Simulation summary

With DFT (r2SCAN), we obtain for intermetallic La3Cu4 (Cmcm, No. 63) a states at the Fermi level of 0.82 per eV per atom. Calculations on intermetallic ScHf4In5 (P4/mmm, No. 123) with DFT (r2SCAN) yield a resistivity times mean free path along worst axis of 24.3 ×10⁻¹⁶ Ω m² and a spin polarisation of current of 4 %. Calculations on intermetallic V6Ru5Rh (C2/m, No. 12) with DFT (r2SCAN) yield a mean Bader charge (V) of 1.09 e, a mean Bader charge (Ru) of -1.09 e and a mean Bader charge (Rh) of -1.09 e. With r2SCAN+U, we obtain for Ca2TbUO6 (calcium terbium uranium oxide) (R3, No. 146) a distance to the next valence band of its spin of 1.36 eV and a distance to the valence top of the other spin of 1.27 eV. Calculations on MgZn2MnO4 (magnesium zinc manganese oxide) (I-42m, No. 121) with r2SCAN+U yield a formation energy of -2.1 eV/atom. Calculations on the 193Ir Mössbauer spectrum of MgNi2IrB (P4/mmm) with DFT (r2SCAN) yield an isomer shift against Ir metal (Ir) of -0.08 mm/s. Calculations on VWN (vanadium tungsten nitride) (P4/nmm, No. 129) with DFT (r2SCAN) yield a formation energy of -0.7 eV/atom. Calculations on LiLa2Rh4As3 (lithium lanthanum rhodium arsenide) (P-4m2, No. 115) with DFT (r2SCAN) yield a mean interband ε2 from 800 to 2500 nm of 31. Calculations on ordered Na2Se0.8S0.2 (I4/m, No. 87) with r2SCAN+rVV10 yield an electrons per atom (filled shells, Se 4p) of 5.4, a band centre from the valence band top (filled shells, Se 4p) of -0.62 eV, an electrons per atom (filled shells, S 3p) of 5.4 and a band centre from the valence band top (filled shells, S 3p) of -0.78 eV. Calculations on Ti6ZnSb2 (P-62m) with DFT (r2SCAN) yield an electrons per atom (filled shells, Sb 5p) of 3.8 and a band centre from the Fermi level (filled shells, Sb 5p) of -3.72 eV. Calculations on La2CoSn2 (C2/m) with DFT (r2SCAN) yield an electrons per atom (filled shells, La 5d) of 2.2, a band centre from the Fermi level (filled shells, La 5d) of -1.83 eV, an electrons per atom (filled shells, La 4f) of 0.1, a band centre from the Fermi level (filled shells, La 4f) of -1.27 eV, an electrons per atom (filled shells, Co 3d) of 7.7 and a band centre from the Fermi level (filled shells, Co 3d) of -1.99 eV. Calculations on TiMo7 (P4/mmm) with DFT (r2SCAN) yield a mean Bader basin volume (Ti) of 9.9 Å³ and a mean Bader basin volume (Mo) of 16.4 Å³.